{"formula": "rutile-phase TiO2 containing 2 Sc and 2 Ta in place of Ti atoms per 8 formula units", "case": "lowest arrangement found, stress-free, space group Imma", "xc": "LDA", "remark": "not checked against measurements", "calculated band gap [eV]": 2.15}
{"formula": "rock salt AlN with Sc on 25% of the cation sites", "case": "stress-free, one quasi-random Al36Sc12N48 cell", "xc": "r2SCAN", "remark": "the same calculation in HSE06 missed its lab check", "calculated band gap (counting any defect levels) [eV]": 2.18}
{"formula": "tetragonal (P42/nmc) ZrO2 doped with Y on 6.25% of the cation sites, with compensating vacancies on 1.56% and uncompensated vacancies on 1.56% of the O sites", "case": "stress-free, one quasi-random Zr30Y2O62 cell", "xc": "PBEsol", "remark": "not checked against measurements", "calculated band gap (counting any defect levels) [eV]": 1.07}
{"formula": "ZB Al0.75Sc0.25N containing 8.33% yttrium (cation basis)", "case": "stress-free, one quasi-random Al32Sc12Y4N48 cell", "xc": "HSE06 on r²SCAN+rVV10 geometries", "remark": "this method missed its lab check", "calculated band gap (counting any defect levels) [eV]": 3.82}
{"formula": "wurtzite AlN with Ca on 12.5% of the cation sites and Zr on 12.5% of the cation sites", "case": "stress-free, one quasi-random Al36Ca6Zr6N48 cell, uniform polarization reversal through the layered hexagonal structure", "xc": "HSE06 on r²SCAN+rVV10 geometries", "calculated band gap (at the transition state) [eV]": 2.33}
{"formula": "Ti:ZrO2 in the antipolar Pbca phase, 6.25 cation% Ti", "case": "clamped to the polar phase's (111) plane at -1% biaxial strain, in its own lowest orientation, one quasi-random Zr30Ti2O64 cell", "xc": "HSE06 on r²SCAN+rVV10 geometries", "remark": "not checked against measurements", "calculated band gap (counting any defect levels) [eV]": 4.69}
{"formula": "5-layer MoS2 slab with the stacking sequence AbA BcB AbA CaC AcA", "case": "sites lettered from the bottom, anions in capitals", "xc": "HSE06 on r²SCAN+rVV10 geometries", "remark": "not checked against measurements", "calculated band gap [eV]": 1.48}
{"formula": "rock salt Ga0.75Sc0.25N with Al on 16.7% of the cation sites", "case": "stress-free, one quasi-random Ga28Sc12Al8N48 cell", "xc": "LDA", "remark": "the same calculation in HSE06 missed its lab check", "calculated band gap (counting any defect levels) [eV]": 1.81}
{"formula": "polar orthorhombic (Pca21) Hf0.5Zr0.5O2 with Lu on 6.25% of the cation sites and compensating vacancies on 1.56% of the O sites", "case": "(111) film at 0% biaxial strain, one quasi-random Hf15Zr15Lu2O63 cell", "xc": "HSE06 on r²SCAN+rVV10 geometries", "remark": "not checked against measurements", "calculated band gap (counting any defect levels) [eV]": 4.93}
{"formula": "tetragonal (P42/nmc) Hf0.5Zr0.5O2 with Gd on 6.25% of the cation sites and compensating vacancies on 1.56% of the O sites", "case": "clamped to the polar phase's (001) plane at +1% biaxial strain, in its own lowest orientation, one quasi-random Hf15Zr15Gd2O63 cell", "xc": "HSE06 on r²SCAN+rVV10 geometries", "remark": "not checked against measurements; the tetragonal cell is distorted, and is tetragonal only on average; 4f levels left out", "calculated band gap (counting any defect levels) [eV]": 5.65}
{"formula": "tetragonal (P42/nmc) ZrO2 with Dy on 18.8% of the cation sites and compensating vacancies on 4.69% of the O sites", "case": "stress-free, one quasi-random Zr26Dy6O61 cell", "xc": "HSE06 on r²SCAN+rVV10 geometries", "remark": "not checked against measurements; nearer to cubic than to tetragonal; 4f levels left out", "calculated band gap (counting any defect levels) [eV]": 5.41}
{"formula": "polar o-Hf0.5Zr0.5O2 with 6.25% of the cations replaced by Ti", "case": "clamped to the polar phase's (111) plane at +3% biaxial strain, in its own lowest orientation, one quasi-random Hf15Zr15Ti2O64 cell", "xc": "HSE06 on r²SCAN+rVV10 geometries", "remark": "not checked against measurements", "calculated band gap (counting any defect levels) [eV]": 4.72}